Relaxed structures from a DFT study of interstitial V at the 90° Shockley partial in Si (Fd-3m)

They can include metastable forms and reference structures, such as a clean host or a free molecule. Learned potentials proposed many of the starting structures, and made any amorphous part.

The defect in the dipole's cell (Si576V, charge +1, net moment 2 μB), relaxed in r2SCAN:
577
Lattice="18.8433 -18.9121 -0.0004 21.0148 18.9121 -0.0003 0 0 15.3992" pbc="T T T"
Si 23.084 -12.992 0.045
Si 18.673 -12.202 0.042
Si 25.256 -12.159 0.035
Si 11.934 -9.842 0.035
Si 14.173 -9.044 0.002
Si 9.707 -5.783 0.049
Si 26.262 9.058 -0.002
Si 28.499 9.863 0.034
Si 15.168 12.169 0.035
Si 21.754 12.21 0.044
Si 17.341 13.002 0.045
Si 23.967 13.002 0.048
Si 21.007 -16.152 0.106
Si 16.555 -15.348 0.098
Si 16.458 -12.988 0.052
Si 7.477 -6.65 0.054
Si 9.695 -3.367 0.069
Si 31.776 -2.886 0.127
Si 5.066 -2.746 0.112
Si 35.358 2.758 0.114
Si 8.648 2.898 0.128
Si 30.748 3.393 0.072
Si 4.34 3.568 0.104
Si 30.722 5.807 0.051
Si 32.954 6.672 0.056
Si 17.241 15.355 0.103
Si 23.87 15.362 0.096
Si 19.418 16.161 0.107
Si 37.945 -0.393 0.199
Si 2.48 0.403 0.199
Si 4.738 -0.39 0.265
Si 35.687 0.403 0.264
Si 31.335 -0.607 0.531
Si 9.09 0.62 0.534
Si 29.064 -0.623 1.416
Si 11.36 0.63 1.422
Si 15.74 -0.396 1.685
Si 22.405 -0.396 1.746
Si 18.002 0.391 1.745
Si 24.664 0.397 1.7
Si 27.316 3.466 1.747
Si 26.368 -5.927 1.838
Si 26.428 -3.589 1.797
Si 13.148 -3.47 1.822
Si 19.894 -3.547 1.822
Si 28.643 -2.903 1.782
Si 15.448 -2.741 1.815
Si 22.129 -2.744 1.811
Si 18.279 2.74 1.808
Si 24.972 2.745 1.808
Si 11.777 2.912 1.782
Si 13.992 3.597 1.798
Si 20.515 3.554 1.805
Si 14.054 5.935 1.839
Si 15.296 -9.837 1.931
Si 21.947 -9.846 1.916
Si 28.52 -9.797 1.861
Si 17.527 -9.055 1.917
Si 24.143 -9.04 1.904
Si 30.737 -6.787 1.856
Si 17.558 -6.693 1.874
Si 24.162 -6.696 1.861
Si 19.79 -5.905 1.863
Si 13.088 -5.85 1.879
Si 20.633 5.911 1.864
Si 27.365 5.874 1.858
Si 16.261 6.704 1.861
Si 22.872 6.692 1.859
Si 9.687 6.799 1.857
Si 16.281 9.048 1.904
Si 22.898 9.06 1.92
Si 11.903 9.809 1.861
Si 18.477 9.855 1.915
Si 25.122 9.858 1.912
Si 17.695 -16.142 2.03
Si 19.892 -15.349 2.023
Si 13.097 -13.013 1.985
Si 19.787 -12.994 1.973
Si 15.323 -12.207 1.971
Si 21.985 -12.199 1.963
Si 10.823 -9.015 1.962
Si 10.83 -6.612 1.962
Si 32.916 -5.981 1.965
Si 6.32 -5.881 1.983
Si 32.857 -3.649 2.039
Si 6.245 -3.509 2.024
Si 34.986 -2.758 2.039
Si 8.466 -2.645 2.031
Si 31.959 2.659 2.037
Si 5.438 2.769 2.039
Si 34.182 3.527 2.027
Si 7.567 3.661 2.04
Si 7.508 5.992 1.966
Si 29.616 6.646 1.974
Si 29.619 9.048 1.96
Si 18.44 12.209 1.963
Si 25.106 12.229 1.968
Si 20.638 13.003 1.973
Si 20.533 15.359 2.023
Si 22.73 16.153 2.03
Si 1.41 -0.399 2.118
Si 39.016 0.41 2.117
Si 34.621 -0.411 2.213
Si 5.805 0.423 2.213
Si 8.085 -0.308 2.394
Si 32.339 0.321 2.392
Si 12.373 -0.302 3.417
Si 28.031 0.307 3.403
Si 25.748 -0.413 3.584
Si 14.668 0.406 3.586
Si 29.649 -3.748 3.731
Si 16.546 -3.542 3.746
Si 23.194 -3.539 3.738
Si 18.806 -2.76 3.743
Si 25.416 -2.752 3.714
Si 12.025 -2.643 3.74
Si 19.066 -0.41 3.678
Si 21.322 0.381 3.677
Si 28.411 2.642 3.732
Si 14.998 2.75 3.715
Si 21.546 2.735 3.742
Si 17.221 3.54 3.739
Si 10.774 3.759 3.732
Si 18.638 -9.843 3.848
Si 25.225 -9.825 3.834
Si 20.853 -9.052 3.836
Si 27.422 -9.049 3.788
Si 14.198 -6.664 3.809
Si 20.881 -6.695 3.793
Si 27.424 -6.729 3.768
Si 29.643 -6.053 3.769
Si 16.452 -5.904 3.794
Si 23.095 -5.894 3.781
Si 23.793 3.508 3.763
V 26.169 4.288 3.779
Si 17.326 5.896 3.781
Si 23.962 5.904 3.791
Si 10.78 6.064 3.77
Si 12.999 6.741 3.768
Si 19.542 6.701 3.793
Si 26.263 6.754 3.828
Si 13.001 9.061 3.788
Si 19.57 9.059 3.836
Si 26.251 9.119 3.847
Si 15.198 9.836 3.834
Si 21.785 9.85 3.848
Si 16.557 -15.348 3.947
Si 16.458 -12.988 3.902
Si 23.083 -12.992 3.895
Si 18.673 -12.202 3.892
Si 25.256 -12.159 3.885
Si 11.936 -9.839 3.886
Si 14.174 -9.044 3.852
Si 7.477 -6.643 3.905
Si 9.71 -5.781 3.899
Si 9.695 -3.366 3.919
Si 30.733 3.403 3.925
Si 30.738 5.81 3.901
Si 32.965 6.676 3.905
Si 28.511 9.87 3.886
Si 15.168 12.17 3.885
Si 21.754 12.212 3.892
Si 17.341 13.002 3.894
Si 23.968 13.001 3.901
Si 23.87 15.361 3.947
Si 21.007 -16.152 3.956
Si 31.775 -2.887 3.977
Si 5.066 -2.746 3.962
Si 37.945 -0.393 4.048
Si 2.48 0.403 4.049
Si 35.361 2.758 3.962
Si 8.648 2.898 3.978
Si 4.34 3.568 3.954
Si 17.241 15.355 3.953
Si 19.418 16.162 3.956
Si 4.738 -0.39 4.115
Si 35.687 0.403 4.114
Si 31.335 -0.607 4.381
Si 9.09 0.62 4.384
Si 29.062 -0.612 5.26
Si 11.36 0.63 5.272
Si 15.741 -0.396 5.537
Si 24.658 0.384 5.518
Si 26.428 -3.586 5.648
Si 28.642 -2.895 5.626
Si 22.401 -0.404 5.596
Si 18.003 0.392 5.6
Si 11.777 2.912 5.631
Si 13.992 3.597 5.648
Si 28.52 -9.797 5.711
Si 30.737 -6.787 5.706
Si 17.557 -6.694 5.724
Si 24.163 -6.695 5.711
Si 19.789 -5.907 5.713
Si 26.368 -5.925 5.688
Si 13.089 -5.849 5.729
Si 13.148 -3.469 5.673
Si 19.892 -3.55 5.671
Si 15.448 -2.741 5.666
Si 22.126 -2.749 5.659
Si 18.281 2.741 5.661
Si 24.968 2.713 5.69
Si 20.516 3.555 5.688
Si 14.055 5.935 5.688
Si 20.636 5.912 5.711
Si 16.261 6.704 5.711
Si 22.876 6.696 5.737
Si 9.687 6.799 5.707
Si 11.904 9.809 5.711
Si 13.097 -13.013 5.837
Si 19.787 -12.994 5.823
Si 15.323 -12.207 5.821
Si 21.985 -12.199 5.813
Si 15.296 -9.837 5.781
Si 21.947 -9.845 5.766
Si 17.527 -9.056 5.768
Si 10.825 -9.012 5.812
Si 24.143 -9.039 5.754
Si 10.832 -6.61 5.813
Si 32.916 -5.981 5.815
Si 6.32 -5.881 5.837
Si 27.308 3.48 5.751
Si 27.376 5.909 5.762
Si 7.508 5.992 5.816
Si 29.627 6.65 5.807
Si 16.281 9.048 5.754
Si 22.898 9.063 5.766
Si 29.621 9.05 5.815
Si 18.477 9.855 5.766
Si 25.124 9.856 5.796
Si 18.441 12.209 5.813
Si 25.108 12.228 5.821
Si 20.638 13.003 5.823
Si 17.695 -16.142 5.88
Si 19.893 -15.349 5.873
Si 32.857 -3.649 5.889
Si 6.245 -3.509 5.874
Si 34.986 -2.758 5.888
Si 8.466 -2.645 5.881
Si 31.963 2.659 5.882
Si 5.438 2.769 5.889
Si 34.184 3.527 5.872
Si 7.567 3.661 5.89
Si 20.533 15.359 5.873
Si 22.73 16.153 5.88
Si 1.41 -0.399 5.968
Si 39.016 0.41 5.967
Si 34.621 -0.411 6.062
Si 5.805 0.423 6.064
Si 8.086 -0.308 6.244
Si 32.339 0.321 6.241
Si 12.373 -0.302 7.267
Si 28.034 0.304 7.253
Si 25.739 -0.395 7.429
Si 14.667 0.406 7.437
Si 19.081 -0.402 7.529
Si 21.337 0.403 7.528
Si 27.422 -9.049 7.638
Si 20.882 -6.693 7.643
Si 27.424 -6.728 7.617
Si 29.642 -6.049 7.617
Si 16.453 -5.901 7.644
Si 23.096 -5.891 7.631
Si 29.648 -3.743 7.578
Si 16.55 -3.539 7.597
Si 23.195 -3.535 7.588
Si 18.811 -2.754 7.593
Si 25.415 -2.741 7.561
Si 12.025 -2.644 7.59
Si 28.432 2.634 7.634
Si 14.997 2.749 7.565
Si 21.614 2.753 7.596
Si 17.22 3.54 7.591
Si 23.872 3.554 7.606
Si 10.774 3.759 7.583
Si 17.327 5.896 7.63
Si 10.78 6.064 7.62
Si 13 6.741 7.618
Si 19.543 6.701 7.643
Si 13.002 9.061 7.638
Si 23.084 -12.992 7.745
Si 18.673 -12.202 7.742
Si 25.256 -12.158 7.735
Si 11.935 -9.841 7.737
Si 18.639 -9.843 7.698
Si 25.226 -9.825 7.684
Si 20.853 -9.051 7.686
Si 14.173 -9.044 7.702
Si 14.199 -6.664 7.659
Si 9.708 -5.782 7.75
Si 23.976 5.911 7.655
Si 26.221 6.682 7.673
Si 19.571 9.059 7.686
Si 26.26 9.062 7.707
Si 15.198 9.836 7.684
Si 21.786 9.849 7.698
Si 28.499 9.864 7.738
Si 15.169 12.169 7.734
Si 21.754 12.211 7.74
Si 17.341 13.002 7.744
Si 21.007 -16.152 7.806
Si 16.556 -15.348 7.796
Si 16.458 -12.988 7.752
Si 7.477 -6.65 7.756
Si 9.695 -3.367 7.77
Si 31.775 -2.885 7.826
Si 5.066 -2.746 7.813
Si 35.359 2.758 7.812
Si 8.648 2.899 7.828
Si 30.753 3.394 7.775
Si 4.34 3.568 7.804
Si 30.728 5.808 7.752
Si 32.958 6.673 7.756
Si 23.968 13.001 7.753
Si 17.242 15.355 7.803
Si 23.87 15.361 7.797
Si 19.418 16.162 7.806
Si 37.945 -0.393 7.898
Si 2.48 0.403 7.899
Si 4.738 -0.39 7.965
Si 35.687 0.402 7.964
Si 31.331 -0.606 8.23
Si 9.09 0.621 8.234
Si 29.058 -0.616 9.114
Si 11.36 0.63 9.122
Si 15.743 -0.396 9.386
Si 22.412 -0.391 9.447
Si 18.006 0.394 9.447
Si 24.672 0.404 9.385
Si 26.367 -5.922 9.537
Si 26.427 -3.583 9.495
Si 13.148 -3.471 9.522
Si 19.898 -3.543 9.522
Si 28.642 -2.898 9.477
Si 15.448 -2.741 9.515
Si 22.133 -2.739 9.51
Si 18.287 2.742 9.51
Si 24.974 2.747 9.52
Si 11.777 2.911 9.481
Si 20.524 3.549 9.523
Si 27.269 3.49 9.533
Si 13.992 3.597 9.498
Si 14.055 5.935 9.537
Si 15.296 -9.836 9.631
Si 21.947 -9.845 9.616
Si 28.52 -9.796 9.561
Si 17.528 -9.054 9.617
Si 24.143 -9.038 9.604
Si 30.737 -6.785 9.554
Si 17.559 -6.692 9.574
Si 24.163 -6.694 9.561
Si 13.086 -5.851 9.579
Si 19.792 -5.902 9.563
Si 20.632 5.908 9.563
Si 27.347 5.868 9.585
Si 16.262 6.704 9.56
Si 22.864 6.703 9.579
Si 9.687 6.8 9.557
Si 16.282 9.048 9.603
Si 22.9 9.065 9.618
Si 11.903 9.81 9.56
Si 18.477 9.855 9.616
Si 25.13 9.852 9.634
Si 17.695 -16.142 9.73
Si 19.892 -15.349 9.723
Si 13.096 -13.013 9.687
Si 19.787 -12.994 9.673
Si 15.322 -12.206 9.671
Si 21.985 -12.199 9.663
Si 10.819 -9.019 9.662
Si 10.829 -6.615 9.662
Si 32.916 -5.981 9.664
Si 6.319 -5.882 9.686
Si 32.856 -3.649 9.738
Si 6.245 -3.51 9.724
Si 34.986 -2.759 9.738
Si 8.466 -2.646 9.731
Si 31.969 2.659 9.738
Si 5.438 2.769 9.739
Si 34.188 3.528 9.725
Si 7.567 3.661 9.74
Si 7.509 5.993 9.666
Si 29.602 6.637 9.664
Si 29.615 9.041 9.663
Si 18.441 12.209 9.663
Si 25.108 12.222 9.671
Si 20.639 13.003 9.672
Si 20.534 15.359 9.722
Si 22.73 16.152 9.73
Si 1.409 -0.399 9.817
Si 39.015 0.41 9.817
Si 34.62 -0.412 9.912
Si 5.805 0.423 9.913
Si 8.085 -0.309 10.094
Si 32.339 0.32 10.091
Si 12.374 -0.302 11.116
Si 28.044 0.313 11.112
Si 25.751 -0.398 11.284
Si 14.668 0.406 11.286
Si 29.648 -3.745 11.428
Si 16.55 -3.539 11.446
Si 23.199 -3.532 11.438
Si 18.812 -2.752 11.442
Si 25.421 -2.74 11.414
Si 12.025 -2.644 11.439
Si 19.081 -0.402 11.378
Si 21.336 0.406 11.377
Si 14.999 2.749 11.414
Si 28.406 2.652 11.438
Si 21.61 2.756 11.443
Si 17.223 3.539 11.438
Si 23.87 3.549 11.447
Si 10.774 3.759 11.432
Si 18.639 -9.842 11.547
Si 25.226 -9.824 11.533
Si 20.854 -9.049 11.536
Si 27.421 -9.047 11.488
Si 14.199 -6.665 11.508
Si 20.884 -6.691 11.493
Si 27.423 -6.726 11.467
Si 29.642 -6.051 11.467
Si 16.453 -5.901 11.493
Si 23.098 -5.888 11.481
Si 17.325 5.896 11.481
Si 23.975 5.91 11.493
Si 10.781 6.064 11.469
Si 13 6.741 11.467
Si 19.539 6.7 11.492
Si 26.227 6.68 11.51
Si 13.002 9.062 11.487
Si 19.571 9.058 11.535
Si 15.198 9.836 11.533
Si 21.785 9.853 11.547
Si 16.558 -15.347 11.647
Si 16.458 -12.988 11.602
Si 23.084 -12.992 11.595
Si 18.673 -12.201 11.592
Si 25.256 -12.158 11.585
Si 11.933 -9.844 11.586
Si 14.172 -9.045 11.551
Si 7.477 -6.65 11.604
Si 9.707 -5.783 11.599
Si 9.695 -3.367 11.619
Si 30.733 3.386 11.62
Si 30.723 5.801 11.6
Si 32.953 6.669 11.605
Si 26.259 9.06 11.551
Si 28.497 9.863 11.585
Si 15.169 12.169 11.584
Si 21.754 12.212 11.591
Si 17.341 13.002 11.594
Si 23.969 12.999 11.602
Si 23.87 15.36 11.647
Si 21.007 -16.151 11.656
Si 31.775 -2.887 11.676
Si 5.066 -2.746 11.662
Si 37.945 -0.394 11.748
Si 2.48 0.403 11.749
Si 35.362 2.759 11.663
Si 8.648 2.898 11.677
Si 4.34 3.568 11.653
Si 17.241 15.354 11.653
Si 19.418 16.16 11.656
Si 4.738 -0.391 11.814
Si 35.687 0.402 11.813
Si 31.335 -0.608 12.082
Si 9.09 0.62 12.084
Si 29.063 -0.624 12.962
Si 11.36 0.63 12.971
Si 15.743 -0.396 13.235
Si 24.671 0.403 13.233
Si 26.427 -3.582 13.349
Si 28.644 -2.903 13.329
Si 22.411 -0.39 13.295
Si 18.006 0.394 13.296
Si 11.777 2.911 13.331
Si 13.992 3.597 13.347
Si 28.52 -9.796 13.41
Si 30.737 -6.785 13.405
Si 17.559 -6.692 13.423
Si 24.163 -6.694 13.411
Si 13.086 -5.851 13.429
Si 19.792 -5.902 13.413
Si 26.368 -5.922 13.389
Si 13.148 -3.471 13.372
Si 19.898 -3.544 13.371
Si 15.448 -2.741 13.365
Si 22.133 -2.739 13.359
Si 18.288 2.742 13.36
Si 24.974 2.746 13.363
Si 20.525 3.549 13.37
Si 27.269 3.489 13.359
Si 14.055 5.936 13.388
Si 20.631 5.908 13.411
Si 27.347 5.867 13.426
Si 16.261 6.704 13.411
Si 22.862 6.703 13.416
Si 9.687 6.799 13.406
Si 11.903 9.81 13.41
Si 13.094 -13.013 13.536
Si 19.787 -12.994 13.523
Si 15.321 -12.207 13.521
Si 21.985 -12.199 13.513
Si 15.296 -9.836 13.481
Si 21.947 -9.845 13.466
Si 17.528 -9.054 13.467
Si 10.818 -9.019 13.511
Si 24.143 -9.038 13.454
Si 10.829 -6.615 13.511
Si 32.916 -5.981 13.514
Si 6.319 -5.883 13.534
Si 7.509 5.993 13.515
Si 29.601 6.637 13.512
Si 16.281 9.048 13.453
Si 29.615 9.04 13.51
Si 22.9 9.065 13.466
Si 25.131 9.848 13.479
Si 18.477 9.854 13.465
Si 18.441 12.209 13.513
Si 25.108 12.22 13.52
Si 20.639 13.002 13.523
Si 17.695 -16.142 13.581
Si 19.892 -15.349 13.573
Si 32.857 -3.65 13.589
Si 6.245 -3.511 13.573
Si 34.986 -2.758 13.588
Si 8.465 -2.646 13.58
Si 31.966 2.66 13.578
Si 5.438 2.769 13.589
Si 34.185 3.527 13.574
Si 7.567 3.661 13.589
Si 20.533 15.358 13.573
Si 22.73 16.153 13.579
Si 1.409 -0.399 13.667
Si 39.015 0.41 13.666
Si 34.621 -0.411 13.762
Si 5.805 0.423 13.763
Si 8.085 -0.309 13.943
Si 32.34 0.322 13.941
Si 12.373 -0.303 14.966
Si 28.038 0.291 14.96
Si 25.739 -0.394 15.139
Si 14.667 0.406 15.135
Si 19.08 -0.403 15.227
Si 21.336 0.403 15.226
Si 28.436 2.631 15.238
Si 27.422 -9.049 15.337
Si 20.882 -6.693 15.342
Si 27.424 -6.729 15.317
Si 29.643 -6.052 15.319
Si 16.453 -5.902 15.343
Si 23.096 -5.89 15.331
Si 29.649 -3.746 15.281
Si 16.55 -3.539 15.296
Si 23.197 -3.534 15.289
Si 18.811 -2.754 15.292
Si 25.416 -2.739 15.268
Si 12.024 -2.644 15.288
Si 14.996 2.749 15.263
Si 21.614 2.753 15.289
Si 17.219 3.54 15.286
Si 23.874 3.556 15.291
Si 10.774 3.759 15.282
Si 17.326 5.896 15.332
Si 23.973 5.912 15.331
Si 10.78 6.064 15.319
Si 13 6.741 15.317
Si 19.541 6.7 15.34
Si 26.221 6.674 15.35
Si 13.001 9.061 15.337
Si 18.639 -9.843 15.397
Si 25.226 -9.825 15.383
Si 20.853 -9.051 15.385
Si 14.199 -6.664 15.358
Si 19.57 9.058 15.385
Si 15.198 9.835 15.383
Si 21.785 9.848 15.396
